RPBE//rev-vdW-DF2 predicts that *HCOOH → *HCOO + *H on Rh(111) predosed with chlorine to 6.0 atoms nm⁻² (surface cell area 1.01 nm²) (remark: any barrier to entering the layer is left out) has a transition-state energy referenced to the vapour-phase reactant of 0.77 eV.

optB88-vdW//rev-vdW-DF2 gives the reaction CH3OH* → CH2OH* + H* on Mo(110) precovered with 2.7 CH2CHCH2 per nm² (1.12 nm² cell) (remark: the same calculation in rev-vdW-DF2 missed its lab check on clean surfaces' barriers; any barrier to entering the layer is left out) a transition-state energy referenced to the vapour-phase reactant of 0.21 eV.

optB88-vdW//rev-vdW-DF2 gives the reaction chd* → cyclo[CH2CHCHCHCHCH]* + H* on Ru(0001) precovered with 1.9 (EtCp) per nm² (1.59 nm² cell, chd: 1,3-cyclohexadiene) (remark: the same calculation in rev-vdW-DF2 missed its lab check on clean surfaces' barriers; any barrier to entering the layer is left out) a transition-state energy referenced to the vapour-phase reactant of -1.71 eV.

RPBE//rev-vdW-DF2 predicts that the elementary step SiH2I2* → SiHI2* + H* on the Si-terminated (011) surface of MnP-type RhSi (axes b < a < c) (remark: it probably has a faster way to split; the saddle is mainly another motion than the bond's breaking; the top lies below the separated reactants or products) has a transition-state energy referenced to the vapour-phase reactant of 0.23 eV.

RPBE//rev-vdW-DF2 predicts that the reaction SiCl3CH3* → SiCl2CH3* + Cl* on Ir(111) has a transition-state energy referenced to the vapour-phase reactant of 1.29 eV.

RPBE//rev-vdW-DF2 gives Si3H8* → SiH3SiH2* + SiH3* on the Si-terminated TiSi(210) surface (b < c < a) (remark: it probably has a faster way to split) a transition-state energy referenced to the vapour-phase reactant of -0.61 eV.

optB88-vdW//rev-vdW-DF2 gives the reaction Co(iPr-amd)2* → Co(CH3CH(CH3)NC(CH3)NC(CH3)CH3)(iPr-amd)* + H* on Co/Si-terminated CoSi(100) (iPr-amd: N,N'-diisopropylacetamidinate) (remark: the same calculation in rev-vdW-DF2 missed its lab check) a transition-state energy referenced to the vapour-phase reactant of -3.60 eV.

r²SCAN+rVV10//rev-vdW-DF2 gives the surface dissociation step AlHI2* + * → AlHI* + I* on Al/Rh-terminated RhAl(110) (remark: the same calculation in rev-vdW-DF2 missed its lab check) a transition-state energy referenced to the vapour-phase reactant of -3.29 eV.